When tetragonal HfZr2GeO8 (P-4m2, No. 115) is calculated with HSE06@PBE, the computed band gap is 2.44 eV.
We ran HSE06@PBE on SnGe2SiO8 (C2/m) (-0.5% biaxial strain in the (001) plane) and found that its computed band gap is 3.92 eV.
We ran PBE0@PBE on CdZnMo2O8 (P2) and found that its computed band gap is 4.74 eV.
When tetragonal HfZrO4 (I41/a, No. 88) (+1.5% strain applied along the [001] axis) is calculated with r²SCAN, the computed band gap is 4.89 eV.
We ran HSE06@PBE on rutile MgF2 (P42/mnm, No. 136) (under biaxial strain of -2% in the (001) plane) and found that its computed band gap is 9.23 eV. When unstrained MgF2 (P42/mnm) is measured, the optical gap is 11.8 eV (single crystal, approximate one-photon absorption edge).
When In2AlP2As (P3m1) is calculated with HSE, the computed band gap is 1.42 eV.
When rhombohedral ZnPtF6 (R-3m, No. 166) is calculated with PBE0@PBE, the computed band gap is 5.53 eV.
We ran PBE0@PBE on trigonal GaAl2PAs2 (P3m1, No. 156) (under biaxial strain of -1% in the (0001) plane) and found that its computed band gap is 2.53 eV.